Calculated properties

SevenNet-0 (machine-learned potential) run on TiW8(110) in I4/mmm, #139, thickness t = 6.7 Å finished: surface energy γ = 3.6 J m⁻²
PBEsol run on TiCu3O4 in Cm, (010) surface, 7.3 Å film finished: surface energy γ = 0.6 J m⁻²
r2SCAN+SOC run on AuTi4Zn(110) in P4/mmm, #123, thickness t = 6.4 Å (remark: doubtful: it includes the strain energy of another functional's geometry) finished: surface energy γ = 2.1 J m⁻²
HISS run on Ag2Pt(100) in P2/m, #10, thickness t = 6.9 Å (remark: doubtful: it includes the strain energy of another functional's geometry) finished: surface energy γ = 1.0 J m⁻²
PET-OMat-S (machine-learned potential) run on TiPt2Al in P4/mmm, (110) surface, 4.0 Å film finished: surface energy γ = 1.7 J m⁻²
AM05 run on Mg3MoN4(001) in C2/m, #12, thickness t = 12.1 Å (remark: doubtful: it includes the strain energy of another functional's geometry) finished: surface energy γ = 1.1 J m⁻²
HSE12s run on PtAl3 in Pnma, (100) surface, 13.7 Å film (remark: doubtful: it includes the strain energy of another functional's geometry) finished: surface energy γ = 1.7 J m⁻²
HSE06 run on AlCu2(10-10) in P-3m1, #164, thickness t = 10.7 Å (remark: doubtful: it includes the strain energy of another functional's geometry) finished: surface energy γ = 1.7 J m⁻²
WC run on Ag2HgGeSSe3 in Cm, (010) surface, 16.6 Å film (remark: doubtful: it includes the strain energy of another functional's geometry) finished: surface energy γ = 0.4 J m⁻²
LDA run on AlBa2Zn(11-20) in R3m, #160, thickness t = 8.9 Å (remark: doubtful: it includes the strain energy of another functional's geometry) finished: surface energy γ = 0.6 J m⁻²
HSE06 run on Ir7Rh3(010) in C2/m, #12, thickness t = 7.6 Å (remark: doubtful: it includes the strain energy of another functional's geometry) finished: surface energy γ = 3.3 J m⁻²
PET-OMat-S (machine-learned potential) run on AgCuMg4(100) in I422, #97, thickness t = 9.7 Å finished: surface energy γ = 0.9 J m⁻²
SevenNet-0 (machine-learned potential) run on AgCs2CuO4(010) in Amm2, #38, thickness t = 5.2 Å finished: surface energy γ = 0.1 J m⁻²
r2SCAN run on Mg2ScZn in P4mm, (110) surface, 4.4 Å film finished: surface energy γ = 1.0 J m⁻²
HSE03 run on C3Si5(11-20) in P3m1, #156, thickness t = 6.3 Å (remark: doubtful: it includes the strain energy of another functional's geometry) finished: surface energy γ = 1.5 J m⁻²
HSE06 run on PtSc6Se2(10-10) in P-62m, #189, thickness t = 19.4 Å (remark: doubtful: it includes the strain energy of another functional's geometry) finished: surface energy γ = 0.7 J m⁻²
HSE06 run on Mo5Nb6Rh(001) in Immm, #71, thickness t = 20.3 Å (remark: doubtful: it includes the strain energy of another functional's geometry) finished: surface energy γ = 3.1 J m⁻²
MS-PBEl run on AlIn3N3P(11-20) in P3m1, #156, thickness t = 8.9 Å (remark: doubtful: it includes the strain energy of another functional's geometry) finished: surface energy γ = 0.4 J m⁻²
MACE-MPA-0 (machine-learned potential) run on Sc5C in R-3m, (11-20) surface, 9.8 Å film finished: surface energy γ = 1.4 J m⁻²
r2SCAN+SOC run on AgLaPdSn2(100) in P4/nmm, #129, thickness t = 6.8 Å (remark: doubtful: it includes the strain energy of another functional's geometry) finished: surface energy γ = 1.1 J m⁻²
HSE12s run on MnNi2Zn(100) in I4/mmm, #139, thickness t = 5.6 Å (remark: doubtful: it includes the strain energy of another functional's geometry) finished: surface energy γ = 1.0 J m⁻²
PBEsol run on CoFeNi(001) in Pnma, #62, thickness t = 14.9 Å finished: surface energy γ = 2.7 J m⁻²
HSE06 run on CsGaH4 in Pnma, (100) surface, 4.9 Å film (remark: doubtful: the cells may differ in a second way, such as a distortion that only some of them made, so their differences needn't come from the stated change) finished: surface energy γ = 0.1 J m⁻²
MACE-MPA-0 (machine-learned potential) run on B4Mo2NbV(010) in Amm2, #38, thickness t = 7.9 Å finished: surface energy γ = 3.4 J m⁻²
EAM (force field) run on Ag6Pd2Pt(100) in C2/m, #12, thickness t = 8.4 Å finished: surface energy γ = 1.3 J m⁻²
HSE06 run on CoMoTiV(110) in P4mm, #99, thickness t = 8.5 Å (remark: doubtful: it includes the strain energy of another functional's geometry) finished: surface energy γ = 2.5 J m⁻²
rMS-RPBEl run on NbO-type tungsten mononitride(110), thickness t = 9.6 Å (remark: doubtful: it includes the strain energy of another functional's geometry) finished: surface energy γ = 3.4 J m⁻²
r2SCAN+D3(BJ)-ATM run on Al2GaPSb2(010) in Cm, #8, thickness t = 4.2 Å finished: surface energy γ = 0.7 J m⁻²
PET-OMat-S (machine-learned potential) run on AlMgZr(10-10) in P-62m, #189, thickness t = 6.8 Å finished: surface energy γ = 1.4 J m⁻²
PBEsol run on C5Ta2Zr3(100) in C2/m, #12, thickness t = 9.3 Å finished: surface energy γ = 4.4 J m⁻²
PET-OMat-S (machine-learned potential) run on Sc3Rh4Cu in R-3m, (10-10) surface, 5.1 Å film finished: surface energy γ = 1.7 J m⁻²
PBEsol run on AgBi2F8(110) in C2/m, #12, thickness t = 7.0 Å finished: surface energy γ = 0.3 J m⁻²